First-principles data

We ran r²SCAN+rVV10 on monolayer In2S2Se in the α-In2Se3 structure with atomic sequence S–In–Se–In–S from bottom to top (lowest form kept from a search in a 3×1 cell, on the polar form's lattice, space group P1) (remark: not checked against measurements; only roughly relaxed, and may have returned to the polar or another known form) and found that its energy relative to the polar phase is -71.00 meV per 5-atom cell, its absolute value of the vacuum-level step across it is 0.01 V and its vertical centre-to-centre distance between the highest and lowest atoms is 6.18 Å.

When an α-In2Se3-type single layer of AlGaSeTe2 whose five atomic planes run Te, Al, Se, Ga, Te from the bottom up (AbBaC-stacked polar form on its own relaxed lattice, the reference polar form having its fourfold metal below) is calculated with DFT (LDA) (remark: not checked against measurements; the gap closes away from the polar form, so it's sensitive to the k-mesh; the polar form is unstable), the energy relative to the polar phase is 13.58 meV per 5-atom cell.

When α-In2Se3-type monolayer AlInSe3 (Se-Al-Se-In-Se, bottom to top) (the polar form is the one with its fourfold metal below, in a form with sixfold metals and the middle anion off-centre, on its own relaxed lattice) is calculated with r²SCAN+rVV10 (remark: not checked against measurements), the energy relative to the polar phase is 140.78 meV per 5-atom cell.

When single-layer α-In2Se3-structured Al2S2Se with atomic planes S/Al/S/Al/Se from the bottom up (the polar form is the one with its fourfold metal below, in a form with sixfold metals and the middle anion off-centre, on the polar form's lattice) is calculated with DFT (LDA) (remark: not checked against measurements), the energy relative to the polar phase is 84.27 meV per 5-atom cell.